{"compound": "strontium nitride iodide (Sr2NI)", "space_group": "#166", "method": "hybrid DFT (HSE06)", "computed energy band gap [eV]": 2.77}